## VTiNbO₆ [Cm], +1.5% biaxial strain in the (001) plane
DFT-PBE results
volume: 11.9 Å^3/atom

## α-quartz silicon dioxide, +1% biaxial strain in the (0001) plane, other dimensions held
Tersoff (force field) results
strain energy: 1.356 meV/atom
⟨σ_∥⟩ (tension positive): 1.605 GPa

## GdFe12C6 [R-3m]
PBE+U results
cell length a: 9.151 angstrom
lattice constant c: 7.429 angstrom

## NaAgTe [Pnma], at 8 GPa
DFT-PBE results
harmonic average of the effective mass of holes over crystal directions: 0.246 m_0